Simulation summary

Within r²SCAN, the (110) surface of MnBrF (No. 59) (remark: perhaps lowered by a distortion) is found to have a surface energy per unit area of 0.13 J m⁻².